Calculated properties

At the r²SCAN+rVV10 level, a loss peak (mostly the rock of CH3 bonded to N) in the infrared difference spectrum (after less before, reacting groups only, field normal to the surface, 20 cm-1 line width) of the step NMe2* → NMe* + CH3* (earlier: NMe2 is adsorbed alone) on bare ruthenium (0001) substrate (in-plane cell area of 1.0 nm²) (remark: not checked against measurements; the product may have lower forms) shows an IR intensity loss per cell (equivalent single line of the same peak height) of 3.3 km/mol.
At the r²SCAN+rVV10 level, a loss peak (mostly the bend of OH bonded to Si) in the infrared difference spectrum (after less before, reacting groups only, field normal to the surface, 20 cm-1 line width) of the step O-H* + (O)2Hf(NEtMe)2* → (O)3Hf(NEtMe)* + HNEtMe (earlier: Hf(NEtMe)4 binds at O-H and loses NEtMe as HNEtMe, then the grafted group loses NEtMe as HNEtMe to another O-H) on SiO2 (amorphous, surface OH: 4.1 nm⁻²) (in-plane cell area of 1.5 nm²) (remark: not checked against measurements; one small patch, and a learned potential made the glass; the product may have lower forms) shows an IR intensity loss per cell (equivalent single line of the same peak height) of 34 km/mol.
At the r²SCAN+rVV10 level, a loss peak (mostly the N-H stretch of NH bonded to two Si) in the infrared difference spectrum (after less before, reacting groups only, field normal to the surface, 20 cm-1 line width) of the step N-H* + SiMe3(NMe2) → N-SiMe3* + HNMe2 on NH2/NH-terminated amorphous Si3N4 (4.3 NH2/nm², 4.3 NH/nm²) (in-plane cell area of 1.2 nm²) (remark: not checked against measurements; one small patch, and a learned potential made the glass; the product may have lower forms) shows an IR intensity loss per cell (equivalent single line of the same peak height) of 2.0 km/mol.